Simulation summary

At the r²SCAN+rVV10 level, CsSc5Hf2Se6S6 (C2/m) shows a V/N of 26.8 A^3/atom.